First-principles data

r2SCAN ΔSCF on r2SCAN+rVV10 geometries run on pristine NiSi(010) in the Pnma setting with b as the smallest lattice parameter, Ta atom (in F4Ta; bonded to 4 F, and to Si of the surface) of reacted TaF5 (split into F4Ta (on Si) and F (on Si)), adsorption density 0.89 nm⁻² (remark: not checked against measurements; the thin slab distorts; the surface is metastable, as it has a lower form; other products may be lower; less sure for a transition metal in a compound) finished: core-level Ta 4f7/2 binding-energy shift (relative to Ta bonded to 5 F in gaseous TaF5, after adding the adsorbate-free surface's work function) = -5.85 eV, initial-state part of the Ta 4f7/2 shift (relative to Ta bonded to 5 F in gaseous TaF5, after adding the adsorbate-free surface's work function) = -1.21 eV, final-state (screening) part of the Ta 4f7/2 shift (relative to Ta bonded to 5 F in gaseous TaF5, after adding the adsorbate-free surface's work function) = -4.64 eV
r2SCAN ΔSCF on r2SCAN+rVV10 geometries run on bare θ-TaN(0001), ending in Ta, surface Ta atom (bonded to 3 N, and to Mo of the adsorbate; level with the adsorbate-free surface's top heavy atom) beside reacted MoCl5 (split into Cl2Mo (on Ta) and 3 × Cl (on Ta)), adsorption density 1.12 nm⁻² (remark: its lab check passed, but had no case like this; the surface is metastable, as it has a lower form; other products may be lower) finished: core-level Ta 4f7/2 binding-energy shift (relative to the substrate's own line) = -1.27 eV, initial-state part of the Ta 4f7/2 shift (relative to the substrate's own line) = -0.96 eV, final-state (screening) part of the Ta 4f7/2 shift (relative to the substrate's own line) = -0.31 eV
HSE06 ΔSCF on r2SCAN+rVV10 geometries run on α-cristobalite SiO2(101) surface with 4.9 single silanol groups per nm², Ta atom (in C8H24N4O3Ta; bonded to 4 N and O, and to O of the surface) of the adsorbed product of the step O-Ta(NMe2)4* + O3 → O-Ta(NMe2)3(NMeCH2-OOOH)* (earlier: Ta(NMe2)5 binds at O-H and loses NMe2 as HNMe2), adsorption density 0.61 nm⁻² (remark: not checked against measurements; the product may have lower forms; less sure for a transition metal in a compound) finished: core-level Ta 4f7/2 binding-energy shift (relative to Ta bonded to 5 N in gaseous Ta(NMe2)5) = 1.26 eV
r2SCAN ΔSCF on r2SCAN+rVV10 geometries run on bare Al(111), Ta atom (bonded to 5 Cl, and to 4 Al of the surface) of intact adsorbed TaCl5, coverage 0.91 per nm² (remark: not checked against measurements; less sure for a transition metal in a compound) finished: core-level Ta 4f7/2 binding-energy shift (relative to Ta bonded to 5 Cl in gaseous TaCl5, after adding the adsorbate-free surface's work function) = -5.81 eV, initial-state part of the Ta 4f7/2 shift (relative to Ta bonded to 5 Cl in gaseous TaCl5, after adding the adsorbate-free surface's work function) = -2.41 eV, final-state (screening) part of the Ta 4f7/2 shift (relative to Ta bonded to 5 Cl in gaseous TaCl5, after adding the adsorbate-free surface's work function) = -3.40 eV